Relaxed structures from a DFT study of interstitial O near the interface of amorphous HfO2 on amorphous In2O3

They can include metastable forms and reference structures, such as a clean host or a free molecule. Learned potentials proposed many of the starting structures, and made any amorphous part.

A periodic cell (Hf40In52O158), relaxed in r2SCAN:
250
Lattice="11 0 0 0 11 0 0 0 26.2338" pbc="T T T"
O 7.723 3.694 0.091
O 9.555 7.171 0.299
Hf 7.738 8.103 0.323
O 5.741 9.393 0.308
O 10.985 4.582 0.381
Hf 5.725 5.347 0.443
In 1.851 5.676 0.44
O 4.017 6.354 0.414
O 0.998 0.852 0.544
In 9.791 0.255 0.626
O 7.686 0.87 0.735
O 2.719 3.695 0.958
O 2.69 9.711 1.031
In 4.076 8.213 1.314
In 5.681 0.287 1.42
In 0.743 2.936 1.417
O 3.734 1.266 1.585
O 6.652 6.998 1.655
O 8.653 9.373 1.672
O 9.881 1.995 1.893
In 10.802 8.3 1.859
O 1.665 7.242 1.97
In 7.893 2.836 2.11
O 5.543 4.528 2.22
In 2.081 0.152 2.422
O 6.064 1.96 2.649
In 4.134 3.013 2.739
O 0.998 4.767 2.9
O 0.217 10.132 3.052
O 8.209 4.657 3.178
O 1.364 1.962 3.275
O 4.286 7.46 3.307
O 5.648 10.146 3.263
In 7.525 9.186 3.369
In 6.449 5.934 3.518
In 10.135 5.315 3.638
O 10.063 7.43 3.688
In 2.358 6.393 3.758
In 10.278 1.399 3.912
O 8.241 1.929 4.088
O 3.462 4.496 4.194
O 2.704 10.527 4.44
O 7.19 7.572 4.509
In 6.334 0.913 4.564
O 4.317 1.991 4.647
O 10.402 3.386 4.73
In 1.533 3.602 4.691
In 4.258 9.011 4.783
O 7.929 10.408 4.964
In 0.838 9.577 5.056
O 2.264 7.996 5.223
O 6.383 5.015 5.443
In 8.291 3.576 5.474
O 1.226 5.57 5.585
In 8.982 7.496 5.644
O 10.727 0.429 5.673
O 9.252 5.473 5.714
In 4.779 3.701 5.827
In 3.201 0.844 6.091
O 5.133 10.687 6.106
O 6.668 2.402 6.16
O 1.817 2.536 6.449
O 10.4 8.839 6.46
O 4.646 7.891 6.56
In 9.024 10.503 6.681
In 2.603 6.676 6.976
In 10.737 4.904 7.104
In 6.006 6.312 7.16
O 7.616 7.868 7.191
O 4.159 5.169 7.256
O 4.213 2.295 7.44
O 9.615 3.039 7.396
In 0.331 1.528 7.538
O 1.899 10.834 7.475
In 6.018 1.298 7.767
In 5.775 9.289 7.796
O 7.434 10.728 8.059
O 1.563 4.975 8.165
O 10.158 0.019 8.405
O 10.108 6.451 8.383
In 2.931 3.527 8.52
O 7.267 5.106 8.558
O 1.698 7.612 8.565
In 0.338 9.145 8.588
O 4.742 10.885 8.891
O 5.897 7.604 9.042
In 8.259 7.104 9.087
In 8.688 3.384 9.33
O 1.522 2.055 9.357
In 2.696 0.224 9.469
O 6.637 2.344 9.482
In 0.721 5.994 9.798
O 9.548 8.809 9.761
O 10.479 4.216 9.9
In 6 4.405 10.104
In 8.67 10.725 10.057
O 4.017 3.993 10.2
O 1.413 9.878 10.294
O 9.303 1.692 10.643
In 5.633 0.821 10.702
O 6.699 10.018 10.8
In 0.391 2.811 11.125
O 7.81 7.228 11.128
O 3.545 7.339 11.141
In 5.644 7.906 11.086
O 3.665 0.858 11.242
O 7.79 4.165 11.233
O 1.587 4.744 11.523
O 0.425 7.155 11.518
O 5.662 5.784 11.673
In 2.031 8.578 11.806
In 3.588 5.318 11.908
In 9.594 8.136 11.865
O 8.934 10.092 12.271
In 8.317 2.549 12.427
O 6.632 1.283 12.45
In 7.541 5.738 12.726
O 1.144 1.726 12.818
O 10.207 3.574 12.844
In 3.201 1.978 12.897
In 0.13 5.472 13.036
O 4.404 3.581 13.1
O 5.92 8.58 13.08
In 6.975 10.327 13.091
O 0.65 9.405 13.214
O 9.354 6.578 13.273
O 3.271 8.806 13.546
In 10.147 10.603 13.887
O 9.275 1.5 14.033
O 3.842 5.953 14.035
O 7.221 3.594 14.169
O 1.366 4.13 14.333
O 3.655 0.782 14.505
O 6.36 6.155 14.49
Hf 0.182 2.551 14.587
Hf 4.694 7.847 14.589
In 2.16 10.192 14.604
Hf 5.307 4.285 14.765
O 0.669 6.581 14.823
O 9.094 9.116 15.026
O 6.95 0.244 15.092
O 0.53 0.44 15.258
Hf 2.35 5.574 15.47
Hf 7.957 2.17 15.581
O 9.685 3.518 15.659
O 6.248 8.441 15.819
O 3.519 3.888 15.907
Hf 10.487 7.829 15.888
O 8.97 6.237 16.016
O 1.259 8.79 16.036
Hf 4.882 0.586 16.14
O 3.891 9.732 16.058
O 5.877 2.535 16.177
O 3.488 7.146 16.249
Hf 7.092 6.777 16.436
O 9.105 0.801 16.623
O 0.904 2.374 16.623
Hf 8.026 10.041 16.629
O 5.693 5.254 16.67
Hf 9.349 4.665 17.245
O 1.595 5.092 17.282
O 10.168 9.633 17.295
Hf 2.745 8.696 17.353
O 6.174 10.656 17.447
Hf 0.129 0.597 17.453
O 3.588 1.179 17.52
O 8.015 3.165 17.455
Hf 2.509 3.199 17.591
O 8.011 8.223 17.652
O 10.716 7.017 17.841
Hf 6.21 3.868 17.961
O 1.633 10.33 18.2
O 7.533 5.581 18.297
O 4.362 3.357 18.546
O 10.53 4.327 18.78
O 2.501 7.197 18.899
O 8.216 10.315 18.942
O 1.579 1.805 19.028
Hf 9.726 8.56 18.993
O 3.953 9.333 19.03
O 10.139 1.458 19.098
Hf 0.946 5.875 19.162
Hf 6.236 9.829 19.292
Hf 3.005 0.37 19.42
O 2.163 4.169 19.56
O 5.07 0.337 19.868
O 5.934 7.955 19.944
O 6.338 4.074 20.043
O 8.762 7.192 20.034
Hf 0.231 2.946 20.149
O 4.701 5.864 20.211
Hf 6.971 6.17 20.271
Hf 3.87 7.647 20.256
O 0.248 7.538 20.422
O 10.35 9.956 20.37
Hf 8.924 0.563 20.458
Hf 4.143 3.848 20.471
O 7.262 1.744 20.772
O 3.571 1.864 21.012
O 0.236 4.972 21.133
O 8.487 5.079 21.246
O 7.002 10.253 21.2
O 1.935 10.733 21.184
O 9.58 2.497 21.384
Hf 5.605 0.931 21.706
Hf 0.761 9.138 21.671
Hf 7.504 3.468 21.821
Hf 9.784 6.546 21.809
O 2.678 8.017 21.823
O 1.058 2.517 22.011
O 3.089 4.698 21.979
O 7.642 7.536 22.111
O 5.432 2.906 22.354
O 9.234 0.16 22.456
O 6.265 5.166 22.563
O 9.91 8.533 22.634
O 4.234 10.903 22.746
Hf 2.489 1.128 22.795
Hf 7.965 9.572 22.898
Hf 1.262 4.503 22.958
O 0.622 6.538 23.098
Hf 10.232 1.798 23.312
Hf 4.394 4.483 23.542
O 6.762 0.37 23.645
O 4.501 6.587 23.629
Hf 6.497 6.899 23.584
O 6.06 8.878 23.65
O 8.129 3.02 23.668
O 1.114 9.063 23.734
O 0.792 0.615 23.805
O 2.988 2.866 23.842
O 9.211 6.239 23.914
Hf 2.562 7.373 23.875
O 10.758 3.668 24.008
O 2.502 5.312 24.443
Hf 4.966 10.318 24.586
Hf 10.422 7.856 24.657
O 8.46 8.899 24.801
O 3.111 0.468 24.851
O 3.445 8.927 24.873
O 9.322 1.226 25.049
Hf 7.366 1.811 25.142
In 9.361 4.667 25.316
O 5.077 3.938 25.376
O 6.945 6.459 25.458
O 1.246 7.367 25.53
Hf 1.7 10.157 25.477
O 5.431 1.145 25.652
In 3.562 2.283 25.855
O 10.817 9.512 26.178

A periodic cell (Hf80In104O317, charge +2), relaxed in HSE06:
501
Lattice="11 11 0 -11 11 0 0 0 26.2338" pbc="T T T"
O -0.131 9.498 0.023
O -0.131 20.496 0.041
Hf -5.472 5.53 0.346
O -1.483 7.167 0.305
Hf -3.285 8.124 0.251
Hf 7.701 8.128 0.259
O -5.205 9.47 0.287
O 5.782 9.454 0.295
O -1.496 18.172 0.303
O 0.001 4.542 0.402
O -0.018 15.536 0.415
Hf -5.43 16.515 0.364
O 3.868 6.458 0.527
O 3.832 17.478 0.538
In 1.788 5.681 0.599
In -1.175 11.231 0.638
In 9.827 11.239 0.643
O -9.954 11.847 0.581
O 1.045 11.853 0.566
In 1.762 16.684 0.639
O 7.734 11.845 0.743
O -3.266 11.852 0.738
O 2.716 3.675 0.999
O 2.71 14.675 0.993
O -8.246 9.705 1.124
O 2.733 9.718 1.099
In 0.763 2.904 1.429
In -6.738 8.317 1.409
In 4.205 8.312 1.378
In 5.73 11.35 1.405
In -5.27 11.354 1.402
In 0.761 13.888 1.411
O 6.518 7.117 1.636
O -4.531 7.161 1.635
O -7.215 12.289 1.611
O 3.785 12.289 1.607
O -2.355 9.329 1.701
O 8.634 9.331 1.715
O -1.097 1.966 1.916
In -0.273 8.324 1.912
O -1.096 12.956 1.915
In -0.3 19.34 1.939
In -3.051 13.853 2.043
In 7.947 13.863 2.042
O 1.511 7.238 2.076
O -5.424 15.617 2.131
O 5.566 15.63 2.112
O 1.47 18.245 2.1
In -8.888 11.166 2.468
In 2.111 11.166 2.457
O -4.878 13.027 2.633
O 6.119 13.037 2.625
In -6.797 14.084 2.703
In 4.206 14.083 2.697
O 1.007 4.753 2.898
O 1.012 15.756 2.894
O -2.702 4.737 2.955
O -2.702 15.711 2.997
O 0.221 10.159 3.068
O 0.208 21.174 3.093
O -5.357 10.212 3.241
O 1.358 1.96 3.3
O 5.648 10.234 3.264
O 1.355 12.958 3.29
In -4.42 5.908 3.432
O -6.815 7.59 3.382
O 4.189 7.605 3.36
In -3.526 9.215 3.365
In 7.471 9.223 3.385
In -4.41 16.911 3.442
In -0.84 5.326 3.621
In -0.833 16.332 3.618
In 2.355 6.463 3.794
O -0.922 7.435 3.759
In 2.351 17.473 3.8
O -0.963 18.433 3.765
In -0.716 1.459 3.943
In -0.707 12.462 3.945
O -2.738 13.025 4.11
O 8.251 13.04 4.111
O 3.49 4.527 4.171
O 3.496 15.519 4.166
O -3.788 7.559 4.46
O 7.187 7.573 4.486
O -8.332 10.579 4.509
O 2.667 10.577 4.513
In -4.654 11.97 4.562
In 6.343 11.987 4.569
O -6.641 13.032 4.643
In 1.594 14.613 4.648
In 1.583 3.62 4.658
O 4.364 13.022 4.651
O -0.555 3.432 4.787
O -0.546 14.438 4.799
In -6.795 9.075 4.861
In 4.207 9.074 4.856
In 0.788 9.583 5.026
O -3.102 10.456 4.953
O 7.878 10.468 4.976
In 0.789 20.607 5.059
O 2.229 8.051 5.303
O 2.222 19.062 5.309
O -4.579 5.004 5.404
O -4.581 16.015 5.406
In -2.699 14.579 5.534
In -2.692 3.57 5.565
O 1.283 5.593 5.568
In -2.022 7.507 5.636
O 1.296 16.589 5.564
O -0.308 0.473 5.7
O -1.773 5.478 5.669
O -0.287 11.461 5.691
O -1.777 16.479 5.666
In -2.039 18.505 5.656
In -6.202 14.739 5.803
In 4.795 14.734 5.808
O -5.904 10.708 6.14
In -7.788 11.894 6.112
In 3.202 11.886 6.131
O 5.071 10.699 6.188
O -4.311 13.399 6.212
O 6.692 13.384 6.239
O 1.827 2.555 6.433
O 1.822 13.539 6.417
O -0.627 8.887 6.466
O -0.659 19.899 6.468
O -6.362 7.929 6.619
O 4.624 7.93 6.622
In -1.991 10.539 6.66
In 8.983 10.554 6.682
In -0.233 4.932 6.997
In 2.612 6.729 6.994
In -0.227 15.914 6.971
In 2.619 17.729 6.986
In -4.981 6.339 7.13
In 6.007 6.351 7.12
O 4.179 5.219 7.216
O 7.574 7.846 7.198
O -3.403 7.858 7.166
O 4.173 16.219 7.214
O -1.358 3.104 7.43
O -6.781 13.353 7.448
O -1.353 14.101 7.446
In 0.337 1.571 7.526
In 0.342 12.569 7.531
O 4.209 13.358 7.458
O -9.112 10.891 7.562
O 1.898 10.907 7.626
In -5.249 9.32 7.848
In -4.996 12.35 7.835
In 5.692 9.35 7.869
In 5.992 12.367 7.88
O 1.565 5.016 8.128
O -3.579 10.758 8.056
O 7.398 10.756 8.102
O 1.548 15.987 8.134
O -0.919 6.429 8.302
O -0.925 17.414 8.273
O -0.859 11.084 8.391
O 10.134 11.09 8.396
In 2.943 3.588 8.509
In 2.967 14.611 8.54
O 1.659 18.663 8.549
O -3.717 5.133 8.585
O 1.718 7.677 8.61
In 0.397 9.263 8.574
O -3.73 16.156 8.595
In 0.368 20.258 8.567
O -6.265 10.926 8.943
O 4.71 10.972 9.032
In -2.727 7.154 9.062
O -5.052 7.636 9.084
O 5.863 7.69 9.118
In -2.707 18.135 9.056
In -2.292 3.491 9.336
In -2.294 14.472 9.34
O 1.532 2.128 9.357
O 1.502 13.168 9.37
In -8.314 11.288 9.528
In 2.673 11.368 9.605
O -4.371 13.362 9.566
O 6.61 13.374 9.604
In 0.673 6.039 9.707
O -1.415 8.839 9.684
In 0.667 17.046 9.681
O -1.441 19.843 9.684
O -0.531 4.319 9.969
In -2.357 10.77 9.976
In 8.644 10.805 9.998
O -0.589 15.371 10.043
O 4.031 4.189 10.137
In -4.977 15.447 10.125
O 4.056 15.188 10.158
In 6.044 15.473 10.157
O -9.598 9.922 10.375
O 1.384 9.974 10.412
O -1.683 1.803 10.607
O -1.681 12.785 10.632
O -4.293 9.955 10.793
In -5.354 11.747 10.791
O 6.664 10.024 10.905
In 5.584 11.845 10.868
In 0.387 2.871 11.085
O -3.086 7.273 11.15
In -5.325 7.967 11.136
In 0.354 13.887 11.096
O -3.064 18.275 11.15
In 5.804 8.012 11.154
O -3.166 4.255 11.287
O -7.329 11.973 11.252
O -3.214 15.22 11.301
O 3.567 18.397 11.261
O 0.453 7.173 11.425
O 3.608 12.124 11.355
O 0.433 18.108 11.43
O 1.66 4.798 11.489
O 1.668 15.696 11.557
O -5.27 5.872 11.715
O 5.708 5.888 11.653
In -1.349 8.245 11.802
In -1.3 19.276 11.794
In 1.984 19.565 11.831
In 3.648 5.31 11.943
O 3.68 7.524 11.943
In 1.892 8.645 11.88
In 3.655 16.38 11.934
O -1.987 10.263 12.055
O 9.048 10.289 12.053
In -2.745 13.556 12.418
In 8.321 13.596 12.406
O -4.286 12.154 12.478
O 6.737 12.241 12.5
O 1.077 1.689 12.747
In -3.339 5.848 12.722
O 0.949 12.591 12.738
In -3.356 16.823 12.695
O -0.748 3.685 12.835
In -7.849 13.021 12.925
O -0.794 14.683 12.893
In 0.211 16.497 12.928
In 0.229 5.529 12.953
In 3.042 13.212 13.051
O -6.569 14.574 13.056
O 4.441 14.678 13.115
O -5.188 8.665 13.155
O 5.958 8.664 13.236
In -3.823 10.232 13.218
In 7.212 10.341 13.211
O 0.258 20.023 13.245
O 0.138 9.055 13.287
In -0.522 11.011 13.276
O -1.512 6.763 13.374
O -1.561 17.809 13.399
O -7.903 9.007 13.549
O 2.953 9.312 13.539
In 10.349 10.86 13.579
O -1.768 12.548 13.991
O 9.319 12.616 14.01
O 3.908 5.896 14.09
Hf 4.29 7.971 14.131
O -3.821 14.5 14.183
O 7.243 14.52 14.17
O 3.971 17.046 14.155
O 1.503 4.122 14.251
O 1.57 14.925 14.252
Hf 0.183 2.692 14.544
O -4.312 6.051 14.546
O -4.452 17.046 14.47
O -7.311 11.912 14.563
Hf 0.096 13.648 14.606
O 0.792 6.553 14.716
Hf -6.483 8.03 14.67
O -2.313 9.25 14.698
O 8.996 9.545 14.65
O 3.61 12.067 14.686
O 0.767 17.432 14.72
In -8.785 10.377 14.759
Hf -5.688 15.226 14.769
Hf 5.399 15.337 14.788
In 2.19 10.548 14.963
O 0.593 0.61 15.143
Hf -0.572 8.069 15.126
O -4.129 11.32 15.138
O 7.02 11.413 15.147
O 0.413 11.557 15.126
Hf -0.601 18.949 15.13
Hf 2.393 5.545 15.506
O 4.753 9.615 15.501
Hf 2.412 16.474 15.518
Hf -3.102 13.162 15.592
Hf 8.005 13.272 15.589
O -1.277 3.651 15.652
O -1.354 14.541 15.686
O 1.174 8.899 15.755
O 1.036 19.925 15.787
O 3.555 3.853 15.92
O -4.9 8.407 15.853
O 6.948 8.556 15.871
O 3.612 14.864 15.925
O 3.337 7.367 16.051
O -7.238 9.736 16.11
Hf -6.113 11.585 16.206
Hf 5.023 11.706 16.177
O -5.146 13.543 16.239
O 5.938 13.64 16.227
O -1.84 17.282 16.168
O -1.77 6.548 16.253
Hf -3.812 17.581 16.312
O 3.27 18.191 16.277
Hf -3.853 6.852 16.425
O 3.713 9.956 16.435
Hf -2.94 10.07 16.486
O 0.966 2.563 16.575
Hf 8.198 10.161 16.551
O -1.896 11.824 16.592
O 9.297 11.83 16.593
O 0.901 13.412 16.606
O -5.303 16.234 16.648
O -5.276 5.366 16.685
O -0.969 9.407 16.919
O -1.329 19.761 16.981
Hf -1.59 4.767 17.279
O 6.726 8.333 17.305
Hf -1.621 15.61 17.334
Hf 2.309 19.59 17.335
Hf 0.198 0.929 17.436
O 1.821 5.162 17.398
Hf 2.241 8.476 17.399
Hf 0.057 11.746 17.41
O 1.75 16.029 17.372
O -2.935 3.249 17.46
O -4.779 10.706 17.48
O 6.382 10.919 17.508
O -3.006 14.149 17.497
O -7.421 12.119 17.612
Hf 2.602 14.088 17.639
Hf 2.594 3.197 17.66
O 3.714 12.237 17.664
O -3.184 8.38 17.751
O 1.535 10.404 17.861
O -9.712 10.352 18.044
Hf -4.769 14.929 18.018
Hf 6.265 15.014 17.999
O 0.615 7.489 18.144
O 0.788 18.444 18.127
O -3.344 5.633 18.238
O -3.373 16.583 18.204
O 4.416 14.52 18.55
O -6.582 14.358 18.587
O -0.353 4.462 18.762
Hf -1.116 8.63 18.821
O 8.505 10.131 18.77
O -2.54 10.379 18.835
O -0.37 15.433 18.805
O 1.52 1.735 18.956
O -0.925 12.558 19.04
O 1.489 12.654 18.951
Hf -0.796 19.584 18.983
O -0.911 1.548 19.051
Hf -4.444 9.679 19.133
Hf 6.492 9.766 19.134
O -7.807 9.066 19.157
O 3.211 9.064 19.174
Hf 1.264 16.794 19.336
Hf 1.206 5.852 19.401
O -5.161 7.845 19.394
Hf -8.081 11.162 19.418
Hf 2.923 11.171 19.359
O 3.132 6.372 19.532
O 5.906 7.918 19.489
O 2.15 14.867 19.625
O 3.173 17.267 19.621
O 2.157 3.941 19.652
O -2.019 18.292 19.791
O -1.966 7.208 19.923
O -6.042 10.721 19.946
O 4.963 10.768 19.94
Hf 0.256 13.915 20.137
O -4.866 15.464 20.077
O 6.163 15.467 20.09
Hf 0.239 2.952 20.158
Hf -3.858 6.401 20.24
O -0.507 9.901 20.248
Hf -3.862 17.407 20.239
Hf 8.964 11.545 20.44
Hf -2.057 11.59 20.442
O -0.496 20.98 20.393
Hf -6.973 7.699 20.525
Hf 4.026 7.714 20.537
Hf 4.109 14.671 20.521
O -3.788 12.797 20.621
O 7.226 12.785 20.605
Hf -6.893 14.643 20.558
O 0.417 18.509 20.583
O 0.492 7.423 20.67
O -7.344 12.687 20.819
O 3.668 12.715 20.802
O 7.216 10.25 21.034
O -3.812 10.234 21.072
O 0.279 4.901 21.184
O -9.048 10.733 21.24
O 1.934 10.743 21.206
O 0.315 15.933 21.162
O -1.393 2.432 21.343
O -2.553 5.125 21.294
O -1.395 13.465 21.346
O -2.541 16.137 21.259
O 5.464 6.634 21.503
O -5.532 6.678 21.521
Hf -5.348 11.758 21.577
Hf 5.649 11.799 21.584
Hf 0.838 9.104 21.747
Hf -3.542 14.496 21.843
Hf 7.455 14.487 21.836
Hf 0.865 20.112 21.825
Hf -1.103 6.531 21.863
Hf -1.092 17.534 21.869
O 1.112 2.474 21.993
O 3.208 4.711 21.983
O -3.198 7.566 22.033
O 1.104 13.47 21.994
O 3.214 15.701 21.977
O -3.184 18.546 22.015
O 2.771 8.076 22.052
O 2.758 19.071 22.054
O -5.614 13.845 22.155
O 5.395 13.845 22.153
O -1.669 11.105 22.383
O 9.279 11.125 22.404
O -0.994 8.513 22.66
O 4.26 10.925 22.736
O -0.998 19.513 22.679
O -6.737 10.932 22.759
Hf -8.502 12.079 22.834
Hf 2.496 12.072 22.807
Hf -2.954 9.545 22.904
Hf 8.035 9.546 22.901
Hf 1.328 4.441 23.024
Hf 1.335 15.445 22.995
O 0.689 17.482 23.136
O -4.547 4.794 23.18
O 0.673 6.447 23.188
O -4.538 15.795 23.182
Hf -0.765 1.766 23.293
Hf -0.755 12.769 23.289
Hf -4.542 6.81 23.403
Hf 6.442 6.815 23.389
O -4.213 11.314 23.522
O 6.768 11.313 23.511
O -2.78 13.764 23.513
O 8.216 13.755 23.511
O -4.853 8.842 23.64
O 6.136 8.845 23.602
Hf -6.564 15.406 23.639
Hf 4.436 15.398 23.629
O 1.136 9.018 23.842
O -10.175 11.566 23.795
O 0.837 11.581 23.813
O -7.987 13.824 23.83
O 3.022 13.812 23.818
O -1.741 6.251 23.934
O -1.713 17.239 23.923
O 1.139 20.016 23.885
O -0.233 3.631 23.997
O 4.537 6.446 23.962
Hf 2.593 7.306 24.025
O -0.226 14.641 23.985
O 4.548 17.437 23.995
Hf 2.599 18.294 24.044
O 2.508 5.218 24.499
O 2.501 16.214 24.476
Hf -5.981 10.293 24.565
Hf 5.01 10.302 24.551
Hf -0.539 7.86 24.715
Hf -0.55 18.865 24.734
O -2.439 8.984 24.816
O 8.545 8.987 24.812
O -7.506 8.927 24.936
O 3.492 8.926 24.926
O -7.859 11.456 24.887
O 3.154 11.451 24.871
O -1.623 12.108 25.023
O 9.375 12.101 25.027
Hf -3.55 12.752 25.11
Hf 7.452 12.754 25.115
In -1.572 4.698 25.324
In -1.57 15.684 25.316
O -4.123 6.554 25.427
O -4.131 17.57 25.407
Hf 1.755 10.143 25.537
O -6 14.902 25.523
O 4.991 14.899 25.522
O 1.248 7.313 25.612
Hf -9.23 10.137 25.579
O -5.503 12.124 25.595
O 5.501 12.116 25.596
O 1.23 18.277 25.609
In -7.423 13.258 25.896
In 3.57 13.254 25.886
O -3.107 3.545 26.182
O -3.121 14.56 26.187
